1. NaSrLaBr6 (P3): DFT (PBEsol) (remark: doubtful) reciprocal of the direction-averaged inverse hole effective mass 0.911 m0
2. Na$_{2}$AgP (Cmcm, no. 63): DFT (PBEsol) lowest optical phonon frequency at Γ (imaginary shown as negative) 69.08 cm^-1
3. Li3VS3Se (R3m): vdW-DF3-opt1 conduction-band effective mass 2.02 m0
4. Zr$_{4}$NiCu$_{3}$ (P4/mmm, no. 123): optB86b-vdW mean atomic volume 16.9 Å^3/atom